Compound; Case; Method; Remark; Result
α-aluminium oxide; Cu interstitial, charge +3, spin 1, about S6 symmetry, nucleus: Al with 6 O at 1.80 to 1.98 Å, 2.28 Å from the atom with the most spin, mean of 2 alike; DD-PBE0 on HSE06 geometries; the isotropic part lacks core polarization; "a_iso(²⁷Al) -6.21 MHz; ²⁷Al anisotropic hyperfine constant b (A∥ = a + 2b) 0.63 MHz"
amorphous indium-gallium oxide (1:1 In:Ga); random atom, pristine; HSE06 ΔSCF on r²SCAN geometries; "not checked against measurements; a learned potential made the glass"; "mean Ga 2p core-level binding-energy shift over 8 sites (relative to the Ga mean in the defect-free film) 0.05 eV; ΔBE(Ga 2p) relative to the Ga mean in the defect-free film (min of 8 sites) -0.33 eV; shift in Ga 2p core-electron binding energy (ΔCEBE) from the Ga average of the film without defects, maximum of 8 sites 0.30 eV; Ga 2p XPS BE shift variability between sites (1 SD, n = 8) 0.22 eV; Ga 2p XPS binding-energy shift from the element's average in the defect-free film (mean over the 5 sites 4-fold coordinated by O) 0.18 eV; Ga 2p XPS binding-energy shift from the element's average in the defect-free film (mean over the 3 sites 5-fold coordinated by O) -0.17 eV"